First-principles data

formula  space group  case  theory  remark  result
VNiAs  #189  -  DFT (r2SCAN)  doubtful: the average over energy may be far from the value at the Fermi level itself, and can even change the other way  density of states within about 0.2 eV of the Fermi energy 0.902 states/eV per atom
HfZrMoRh  #99  -  optB88-vdW  -  density of states within about 0.2 eV of the Fermi energy 0.851 states/eV per atom; average vF 3.264 10⁵ m/s
Hf3C2F  P-3m1  on the lattice of Hf3C2N  HSE12s+SOC  -  density of states within about 0.2 eV of the Fermi energy 0.223 states/eV per atom
Sn9Si  R3m  +1% biaxial strain in the (0001) plane  MGGAC  -  density of states within about 0.2 eV of the Fermi energy 0.034 states/eV per atom
Hf2InC  #160  -  DFT (LDA)  -  density of states within about 0.2 eV of the Fermi energy 0.253 states/eV per atom; average vF 6.091 10⁵ m/s
LaNi2P2  #139  using the ZrNi2P2 cell parameters  BEEF-vdW  -  density of states within about 0.2 eV of the Fermi energy 0.308 states/eV per atom
Sn3TeS2Se3  #156  using the Pt3TeS2Se3 cell parameters  MGGAC  -  density of states within about 0.2 eV of the Fermi energy 0.070 states/eV per atom
Cu3Ni3Sn2  Fmmm  -3% biaxial strain in the (100) plane  hybrid DFT (HSE06)  -  density of states within about 0.2 eV of the Fermi energy 0.346 states/eV per atom; elastic strain energy 14.88 meV atom⁻¹; average of the two in-plane principal stresses (tension taken as positive) -6.418 GPa
Ti2CSb  #194  -  DFT-PBEsol  -  density of states within about 0.2 eV of the Fermi energy 0.677 states/eV per atom
Zr2SiSb3  #115  -  DFT (r2SCAN)  -  density of states within about 0.2 eV of the Fermi energy 0.284 states/eV per atom; direction-averaged Drude plasma frequency 3.385 eV; ħω_p,ab 3.973 eV; intraband plasma energy for polarisation parallel to the c axis 1.676 eV; orientation-averaged ρλ product 27.47 10⁻¹⁶ Ω m²; in-plane ρλ product 20.15 10⁻¹⁶ Ω m²
ZrIr2Pd  #123  -  DFT-PBEsol  -  density of states within about 0.2 eV of the Fermi energy 0.645 states/eV per atom; average vF 4.919 10⁵ m/s; arithmetic mean of the Voigt and Reuss shear moduli 141.0 GPa; Young's modulus (Voigt–Reuss–Hill average) 358.6 GPa; elastic stiffness c11 409.5 GPa; elastic stiffness c12 175.7 GPa
ZrNbTi2Si4  #6  -  optPBE-vdW  -  density of states within about 0.2 eV of the Fermi energy 0.490 states/eV per atom
YNb2B6  P6/mmm  -  OFR2  -  density of states within about 0.2 eV of the Fermi energy 0.237 states/eV per atom
β-Sn  -  -  optB88-vdW  -  density of states within about 0.2 eV of the Fermi energy 0.510 states/eV per atom; average vF 12.04 10⁵ m/s
CoSi  #62  -  DFT-PBEsol  -  density of states within about 0.2 eV of the Fermi energy 0.607 states/eV per atom
Co2NiGa  F-43m  -  DFT-PBEsol  -  density of states within about 0.2 eV of the Fermi energy 1.496 states/eV per atom; average vF 1.630 10⁵ m/s; spin polarisation in the vicinity of the Fermi level -69.64 %; maximum local spin moment 1.525 μ_B
Au2SnSb  R-3m  -  DFT-PBEsol  -  density of states within about 0.2 eV of the Fermi energy 0.463 states/eV per atom; average vF 10.17 10⁵ m/s
Mg7Ga  #225  -  DFT-PBEsol  -  density of states within about 0.2 eV of the Fermi energy 0.430 states/eV per atom; arithmetic mean of the Voigt and Reuss shear moduli 20.68 GPa; Young's modulus (Voigt–Reuss–Hill average) 52.79 GPa; elastic stiffness c11 56.27 GPa; elastic stiffness c12 30.79 GPa; elastic stiffness c44 28.62 GPa
TaMo5  #65  pressurized to 5 GPa  HSEsol  -  density of states within about 0.2 eV of the Fermi energy 0.411 states/eV per atom
VPdGa2  #123  using the VNiGa2 cell parameters  r2SCAN-L  -  density of states within about 0.2 eV of the Fermi energy 0.515 states/eV per atom; average vF 3.848 10⁵ m/s
VPdS2  #187  -  AM05  -  density of states within about 0.2 eV of the Fermi energy 0.558 states/eV per atom; average vF 3.090 10⁵ m/s
HfCu2  #191  -  hybrid DFT (HSE06)  -  density of states within about 0.2 eV of the Fermi energy 0.355 states/eV per atom; average vF 5.670 10⁵ m/s
MoCu  #194  -  DFT-PBEsol  -  density of states within about 0.2 eV of the Fermi energy 1.204 states/eV per atom; average vF 2.596 10⁵ m/s; direction-averaged Drude plasma frequency 4.547 eV; ħω_p,ab 4.475 eV; intraband plasma energy for polarisation parallel to the c axis 4.687 eV; orientation-averaged ρλ product 7.886 10⁻¹⁶ Ω m²
VPd2Au  P4/mmm  -  DFT (LDA)  -  density of states within about 0.2 eV of the Fermi energy 0.870 states/eV per atom; average vF 4.182 10⁵ m/s